| Formula | Space group | System | Theory | Result |
|---|---|---|---|---|
| Zn4In4PO9 | Cm, no. 8 | close dopant pair | mBEEF | theoretical max. energy gap near EF 0.493 eV; theoretical energy separation between the highest filled and lowest empty states 0.493 eV |
| tetragonal scheelite BiVO4 | - | - | HSE06 | theoretical max. energy gap near EF 3.300 eV; theoretical energy separation between the highest filled and lowest empty states 3.300 eV |
| Ti5Pt5Ge3Si2 | Imm2, no. 44 | - | HSE06 | theoretical max. energy gap near EF 1.658 eV; theoretical energy separation between the highest filled and lowest empty states 1.658 eV |
| A-site-ordered spinel CuInCr4S8 | - | As on the S site (As(S)) (next to 3 Cr and 1 In), 1/16 substitution | B3PW91 | theoretical max. energy gap near EF 0.404 eV; theoretical energy separation between the highest filled and lowest empty states 0.188 eV; net μ_spin per cell 23 μB; maximum atom-resolved spin moment 3.053 μB |